Calculated properties

GGA-PBEsol gives SiGe$_7$ (Pmm2) a lowest optical phonon at the zone centre (negative if imaginary) of 71.27 cm⁻¹. PET-OMat-S (machine-learned potential) predicts that the lutetium lanthanum iridium boride LuLaIr$_6$B$_4$ (P6/mmm) has a lowest optical phonon at the zone centre (negative if imaginary) of 57.59 cm⁻¹. LDA predicts that Al$_2$TeSe (R3m) has a lowest optical phonon at the zone centre (negative if imaginary) of 55.64 cm⁻¹. PET-MAD-S 1.6 (machine-learned potential) gives CsRbSnBrI5 (Imm2) a lowest optical phonon at the zone centre (negative if imaginary) of -28.41 cm⁻¹. GGA-PBE predicts that lutecium (P6$_3$/mmc) (-2.25% uniaxial strain parallel to [0001]) has a lowest optical phonon at the zone centre (negative if imaginary) of 72.99 cm⁻¹. PET-MAD-S 1.6 (machine-learned potential) gives TiGe$_3$Si$_2$N$_8$ (Pm) a lowest optical phonon at the zone centre (negative if imaginary) of 115.1 cm⁻¹. PET-OMat-S (machine-learned potential) gives a nanosheet of lead monoselenide (uniaxial strain of -1% in the sheet plane, transverse to the shortest primitive vector) a lowest optical phonon at the zone centre (negative if imaginary) of 28.73 cm⁻¹. PET-OMat-S (machine-learned potential) gives Hg$_2$SeTe (P3m1) (at the lattice parameters of Cd$_2$SeTe) a lowest optical phonon at the zone centre (negative if imaginary) of 18.92 cm⁻¹. GGA-PBEsol gives RbScTiO4 (I4mm) a lowest optical phonon at the zone centre (negative if imaginary) of -243.8 cm⁻¹ and a mean electronic relative permittivity of 4.461. PET-OMAD-S (machine-learned potential) gives K$_2$P$_4$S$_7$ (C2/c) a lowest optical phonon at the zone centre (negative if imaginary) of 36.67 cm⁻¹. GGA-PBEsol predicts that Mg$_2$SSe (P$\bar{4}$m2) ((001) in-plane biaxial strain of +2%, no out-of-plane cell relaxation) has a lowest optical phonon at the zone centre (negative if imaginary) of 104.3 cm⁻¹, a mean electronic relative permittivity of 4.466, a long-wavelength refractive index (mean over directions) of 2.113 and a birefringence (extraordinary less ordinary index) of -0.002. PET-OMAD-S (machine-learned potential) predicts that In$_2$Al$_2$PSb$_3$ (R3m) has a lowest optical phonon at the zone centre (negative if imaginary) of 28.86 cm⁻¹. LDA predicts that a nanosheet of Mo$_2$SeS$_3$ (-1.6% in-plane biaxial strain) has a lowest optical phonon at the zone centre (negative if imaginary) of 145.8 cm⁻¹. GGA-PBEsol predicts that Al$_4$AsSb$_3$ (I$\bar{4}$2m) (+2.4% (001) biaxial strain) has a lowest optical phonon at the zone centre (negative if imaginary) of 69.19 cm⁻¹. PET-MAD-S 1.6 (machine-learned potential) predicts that LuNbN$_2$F$_2$ (P$\bar{4}$m2) has a lowest optical phonon at the zone centre (negative if imaginary) of 50.78 cm⁻¹. SevenNet-0 (machine-learned potential) gives the scandium gallium hydride Sc$_3$GaH$_{12}$ (R$\bar{3}$m) a lowest optical phonon at the zone centre (negative if imaginary) of -175.6 cm⁻¹. MACE-MPA-0 (machine-learned potential) predicts that MnFePd3Ni3 (P2/m) has a lowest optical phonon at the zone centre (negative if imaginary) of 96.94 cm⁻¹. PET-OMAD-S (machine-learned potential) predicts that Cu$_3$Se$_2$Te (P3m1) has a lowest optical phonon at the zone centre (negative if imaginary) of -34.60 cm⁻¹. GGA-PBE predicts that the potassium rubidium sulfide K$_5$RbS$_6$ (Amm2) has a lowest optical phonon at the zone centre (negative if imaginary) of 67.48 cm⁻¹ and a mean electronic relative permittivity of 3.066. PET-OMat-S (machine-learned potential) gives Cu2TaCo3 (Cm) a lowest optical phonon at the zone centre (negative if imaginary) of 85.61 cm⁻¹. LDA predicts that CuAl (P-6m2) (-2.25% uniaxial strain along [0001], other dimensions held) has a lowest optical phonon at the zone centre (negative if imaginary) of 197.4 cm⁻¹. PET-OMAD-S (machine-learned potential) gives Al$_5$P$_2$As$_2$Sb (R3m) a lowest optical phonon at the zone centre (negative if imaginary) of 44.96 cm⁻¹. MACE-MPA-0 (machine-learned potential) gives RuNi (P4/mmm) (on the lattice of RuIr) a lowest optical phonon at the zone centre (negative if imaginary) of 88.41 cm⁻¹. GGA-PBE predicts that In$_4$GaAs$_2$P$_3$ (I$\bar{4}$m2) has a lowest optical phonon at the zone centre (negative if imaginary) of 47.92 cm⁻¹. GGA-PBE gives GaBAsSb (R3m) a lowest optical phonon at the zone centre (negative if imaginary) of 71.33 cm⁻¹. PET-OMat-S (machine-learned potential) predicts that NbNiSi (F-43m) has a lowest optical phonon at the zone centre (negative if imaginary) of 245.8 cm⁻¹. vdW-DF-cx gives cubic zirconium(IV) oxide a lowest optical phonon at the zone centre (negative if imaginary) of 264.4 cm⁻¹. GGA-PBEsol gives the cadmium mercury selenide CdHgSe$_2$ (P$\bar{4}$m2) (+0.5% (001) biaxial strain) a lowest optical phonon at the zone centre (negative if imaginary) of 26.43 cm⁻¹. MACE-MPA-0 (machine-learned potential) gives BaCaLuAsO$_6$ (F$\bar{4}$3m) a lowest optical phonon at the zone centre (negative if imaginary) of -125.6 cm⁻¹. PET-OMat-S (machine-learned potential) predicts that Si$_3$GePd$_2$ (F222) (remark: doubtful: it relaxed to a cell whose proportions differ from the given one's by over 8%) has a lowest optical phonon at the zone centre (negative if imaginary) of -90.36 cm⁻¹. GGA-PBE predicts that the titanium zirconium nitride TiZrN$_2$ (P4/mmm) has a lowest optical phonon at the zone centre (negative if imaginary) of 216.6 cm⁻¹. MACE-MPA-0 (machine-learned potential) gives intermetallic PtCuIn (F$\bar{4}$3m) a lowest optical phonon at the zone centre (negative if imaginary) of 101.2 cm⁻¹.